Calculated properties

Compound	Space group	Case	Functional	Remark	Substitutional energy [eV]
CdZn$_3$STe$_3$	#6	Br$_{\mathrm{Te}}$ (site 3 of 6), site fraction 1/12	AM05	doubtful: it includes the strain energy of another functional's geometry	0.62
In$_4$Ga$_4$P$_3$As$_5$	#156	Si$_{\mathrm{Ga}}$ (site 3 of 4), site fraction 1/12	rev-vdW-DF2	doubtful: it includes the strain energy of another functional's geometry	1.10
Ba2LaRuO6	P-1, No. 2	scandium-for-barium substitution, 1 in every 6 substituted	DFT-PBEsol	not the ground state	-0.01
Sr$_3$SiO$_5$	#130	Ge$_{\mathrm{O}}$ (4-fold site), site fraction 1/20	DFT (LDA)	doubtful: it includes the strain energy of another functional's geometry	8.63
alpha-GeSe	#62	C$_{\mathrm{Se}}$, site fraction 1/16	LAK	doubtful: it includes the strain energy of another functional's geometry	3.58
V4ZnGeC2	P-6m2	B substituting for C, 1 in 8	DFT-PBEsol	-	0.76
TiAgZnIn	#99	Cd$_{\mathrm{In}}$, site fraction 1/8	r2SCAN+D3(BJ)-ATM	-	0.16
enargite-type Cu$_3$SbS$_4$	-	Ru$_{\mathrm{Sb}}$, site fraction 1/4	r2SCAN+SOC	doubtful: it includes the strain energy of another functional's geometry	-0.09